A Zn atom (bonded to 5 O; 3.85 Å from the defect) at an O vacancy holding two H (charge +2; as one H on metal and a hydroxyl; the missing O was bonded to 4 In; nearest metals In at 1.9 Å, In at 2.0 Å, In at 2.4 Å, In at 2.6 Å and In at 3.3 Å) in amorphous In-Zn mixed oxide with a molar In-to-Zn ratio of 2:1 was studied in r2SCAN (remark: such values missed their lab check; a learned potential made the glass; includes a lasting rearrangement of the glass), where its quadrupole coupling C_Q of ⁶⁷Zn equals -15.3 MHz and its field-gradient asymmetry η equals 0.80.

Within r2SCAN on HSE06 geometries, As on N's site next to interstitial H in wurtzite GaN (space group P63mc) (charge 0, spin 1/2, about Cs symmetry, nucleus: N with 4 Ga at 1.93 to 1.95 Å, 4.75 Å from the atom with the most spin, mean of 2 alike) (remark: this charge is never the stable one; in a test radical the isotropic part was over 25% off the all-electron value) is found to have an isotropic ¹⁴N hyperfine coupling a of 6.62 MHz and an axial ¹⁴N hyperfine coupling b (A∥ = a + 2b) of 0.45 MHz.